First-principles data

Crystal & Space group & Case & Functional & Remark & Energy of substitution [eV] \\
\hline
C$_{3}$O$_{8}$Sn & C2, no. 5 & Al substitutional on C (site 2 of 2), substitution level 1/6 & GGA-PBEsol & doubtful & -4.38 \\
Ge$_{2}$SnTe$_{3}$ & Cm, no. 8 & Bi substitutional on Sn, substitution level 1/4 & vdW-DF2 & doubtful: it includes the strain energy of another functional's geometry & 1.20 \\